Calculations on the (100) surface of ScHfIr2 (space group I4/mmm) (8.8 Å film) with r2SCAN+D3(BJ) (remark: doubtful: it includes the strain energy of another functional's geometry) yield a surface energy per unit area of 2.34 J/m^2.